KCaSbCl6 (P312) was studied in PET-OMat-S (machine-learned potential), where its C44 equals 4.86 GPa, its νH equals 0.321, its polycrystalline longitudinal sound velocity equals 2.928 km s⁻¹, its transverse elastic wave velocity in the polycrystal equals 1.503 km s⁻¹ and its elastic-constant Debye temperature TD equals 155.6 K.

ZrPd₈ (I4/mmm) was studied in GFN1-xTB (tight binding), where its C44 equals 49.59 GPa, its νH equals 0.372, its polycrystalline longitudinal sound velocity equals 4.222 km s⁻¹, its transverse elastic wave velocity in the polycrystal equals 1.907 km s⁻¹ and its elastic-constant Debye temperature TD equals 251.1 K.

In2Al5As4Sb3 (R3m) was studied in PET-OMat-S (machine-learned potential), where its C44 equals 25.91 GPa, its νH equals 0.270, its empirically predicted hardness HV equals 4.264 GPa, its polycrystalline longitudinal sound velocity equals 4.525 km s⁻¹, its transverse elastic wave velocity in the polycrystal equals 2.541 km s⁻¹ and its elastic-constant Debye temperature TD equals 277.5 K.

Zr6CO2 (P-31m) was studied in PET-MAD-S 1.6 (machine-learned potential), where its C44 equals 66.91 GPa, its νH equals 0.298, its polycrystalline longitudinal sound velocity equals 5.818 km s⁻¹, its transverse elastic wave velocity in the polycrystal equals 3.118 km s⁻¹ and its elastic-constant Debye temperature TD equals 409.4 K.

Ru₂RhNi₂Al₅ (R3̄m) was studied in SevenNet-l3i5 (machine-learned potential), where its C44 equals 47.56 GPa, its νH equals 0.376, its polycrystalline longitudinal sound velocity equals 6.224 km s⁻¹, its transverse elastic wave velocity in the polycrystal equals 2.772 km s⁻¹ and its elastic-constant Debye temperature TD equals 395.6 K.

Within MACE-MPA-0 (machine-learned potential), Ni₅Sn₂ (P4/mmm) (on the lattice of Pt5Sn2) is found to have a C44 of 15.81 GPa, a νH of 0.175, a polycrystalline longitudinal sound velocity of 2.486 km s⁻¹, a transverse elastic wave velocity in the polycrystal of 1.560 km s⁻¹ and an elastic-constant Debye temperature TD of 194.9 K.

IrSi2 (Fm-3m) was studied in WC, where its C44 equals 35.27 GPa, its νH equals 0.440, its polycrystalline longitudinal sound velocity equals 4.988 km s⁻¹, its transverse elastic wave velocity in the polycrystal equals 1.639 km s⁻¹ and its elastic-constant Debye temperature TD equals 223.5 K.

MnAl₂Si (P6₃/mmc) was studied in MACE-MPA-0 (machine-learned potential), where its C44 equals 73.76 GPa, its νH equals 0.297, its polycrystalline longitudinal sound velocity equals 7.325 km s⁻¹, its transverse elastic wave velocity in the polycrystal equals 3.934 km s⁻¹ and its elastic-constant Debye temperature TD equals 550.6 K.